DD-PBE0 on HSE06 geometries predicts that the F–N complex (F_{O}–N_{O}) in ordered Hf0.5Zr0.5O2 [#7] (polar orthorhombic phase, Hf and Zr in alternate (001) planes, charge +1, spin 1/2, on the O site with 1 Hf and 2 Zr at a mean 2.11 Å and the O site with 2 Hf and 1 Zr at a mean 2.11 Å, about C1 symmetry, nucleus: Zr with 6 O at 2.03 to 2.30 Å and 1 N at 2.22 Å, 2.22 Å from the atom with the most spin) (remark: this charge is never the stable one; the sign means little, as η is near 1) has a ⁹¹Zr quadrupole coupling constant CQ of 16.5 MHz.
PBEsol on HSE06 geometries predicts that the C–Nb complex (C_{O}–Nb_{Zr}) in baddeleyite (ZrO2) (charge -2, spin 1/2, on the O site with 4 Zr at a mean 2.21 Å, about C1 symmetry, nucleus: Zr with 6 O at 2.08 to 2.30 Å and 1 C at 2.15 Å, 3.3 Å from the atom with the most spin) (remark: not checked against measurements; the sign means little, as η is near 1) has a ⁹¹Zr quadrupole coupling constant CQ of -19.9 MHz.